formula, symmetry, functional, volume [Å3/atom]
Sn3Si7, R3m, GGA-PBEsol, 24.0